Task: estimate the HSE06 with independent particles result for AlYN$_2$ (Pna2$_1$, no. 33) (wavelength: 589).
Answer: absorption coefficient α at λ = 589 nm from the HSE06 band structure 0 per μm, ion-clamped IPA dielectric constant computed on HSE06 bands 4.85 and Abbe number from the HSE06 band structure 23.9

Task: estimate the HSE06 with independent particles result for MgZnO2 (P3m1) (wavelength: 589).
Answer: absorption coefficient α at λ = 589 nm from the HSE06 band structure 0 per μm, ion-clamped IPA dielectric constant computed on HSE06 bands 3.01 and Abbe number from the HSE06 band structure 27.2

Q: What does HSE06 with independent particles give for SrN$_6$ (Fddd, no. 70) (wavelength: 589)?
A: The absorption coefficient α at λ = 589 nm from the HSE06 band structure is 0 per μm, the ion-clamped IPA dielectric constant computed on HSE06 bands is 3.37 and the Abbe number from the HSE06 band structure is 26.2.